CsCuMoTe₄ (I4̄, #82)
functional: DFT-HSE06
calculated band gap: 0.94 eV

LiInS₂ (I4₁/amd, #141)
functional: DD-r2SCANH with spin-orbit coupling
calculated band gap: 2.19 eV
experiment: LiInS2 (Pna21): band gap = 3.57 eV (298 K)

Ag5IF4 (C2/m)
functional: DFT-HSE06
calculated band gap: 1.18 eV

Rb4ScHf2SnSbO12 (P3m1)
functional: DFT-PBEsol
calculated band gap: 2.55 eV

Tl₂UO₄ (Cmce, #64)
functional: DFT-HSE06
calculated band gap: 3.06 eV

BeCN₂ (I4₁22, #98)
functional: DFT-HSE06
calculated band gap: 4.03 eV

ilmenite-type ZnTiO3 (R-3)
functional: r2SCANh
calculated band gap: 4.46 eV
experiment: band gap = 3.1 eV

Mg₂Sb₄SiI₈ (P3m1, #156)
functional: DFT-HSE06
calculated band gap: 1.35 eV

KLa12Sn2MoO24 (R-3)
functional: DFT-r2SCAN
calculated band gap: 1.45 eV

ordered K₀.₅Li₀.₅BaB₆Se (C222₁, #20)
functional: DFT-HSE06
calculated band gap: 0.95 eV

Rb2SnNb4B8O24 (P1)
functional: DFT-r2SCAN
calculated band gap: 3.93 eV

ordered Mg₀.₆Cd₀.₄S (I4̄m2, #119)
functional: DFT-HSE06
calculated band gap: 3.14 eV